compound; symmetry; functional; film's extinction coefficient k at 248 nm; film's refractive index n at 248 nm
orthorhombic WBi4O8Te; Ima2; r²SCAN with the gap of HSE06, with independent particles; 1.80; 2.79
Li2InGaTe4; I-4; r²SCAN+rVV10 with the gap of HSE06, with independent particles; 1.54; 2.73
tetragonal AgCu3; P4/nmm; r²SCAN, with independent particles; 1.82; 1.50
RuOs2B6; Pmmn; r²SCAN, with independent particles; 2.41; 3.08
TlSbO2; Cc; r²SCAN with the gap of HSE06, with independent particles; 1.34; 2.58
tetragonal GaIn2Li3Te6; I-42d; r²SCAN with the gap of HSE06, with independent particles; 1.49; 2.68
Ba4Pb3Ti4Nb4O24; P-3m1; r²SCAN, with independent particles; 1.24; 2.82
trigonal Ta4C3Se2; P-3m1; r²SCAN+D4, with independent particles; 1.91; 2.67
Sc2C; P-3m1; r²SCAN, with independent particles; 1.84; 1.78
Ca3SnTe4; Pm-3m; r²SCAN+rVV10 with the gap of HSE06, with independent particles; 1.95; 2.45
hexagonal RuReB4; P-6m2; r²SCAN, with independent particles; 2.35; 2.97
monoclinic BeHg2Te3; Cc; r²SCAN with the gap of HSE06, with independent particles; 1.65; 2.44
trigonal As2Te; P-3m1; r²SCAN+D4, with independent particles; 2.26; 1.13
tetragonal TaRbN2; I-42d; r²SCAN with the gap of HSE06, with independent particles; 1.56; 1.94
chalcopyrite lithium gallium telluride; -; r²SCAN+rVV10 with the gap of HSE06, with independent particles; 1.63; 2.80
orthorhombic Ta3C; Immm; r²SCAN, with independent particles; 2.21; 2.37